Computed values

Crystal & Symmetry & Functional & Result \\
\hline
(051) Co4NiIr5 surface & Amm2 & r2SCAN & surface energy 2.43 J/m2 \\
Nb3As4 & Cm & r2SCAN+rVV10 & formation energy from the elements -0.73 eV per atom \\